{"formula": "3C-silicon carbide", "case": "vanadium on the Si site, 3C polytype, charge 0, spin 1/2, about D2d symmetry, nucleus: V with 4 C at 1.96 Å, part of the defect and with the most spin", "xc": "DD-PBE0 on HSE06 geometries", "remark": "not checked against measurements", "⁵¹V nuclear quadrupole coupling constant (NQCC) [MHz]": -7.13}